{"formula": "amorphous InGaZnO4 (a-InGaZnO4)", "case": "O atom (bonded to 2 In and 2 Ga; 3.80 Å from the defect) at interstitial H (charge -1; as H on metal; nearest metals Ga at 1.9 Å, In at 1.9 Å, Ga at 3.2 Å, Ga at 3.2 Å and Ga at 3.4 Å)", "xc": "HSE06 on r2SCAN geometries", "remark": "such values missed their lab check; a learned potential made the glass; usually not the lowest form at this charge; includes a lasting rearrangement of the glass", "¹⁷O QCC (C_Q) [MHz]": 2.87}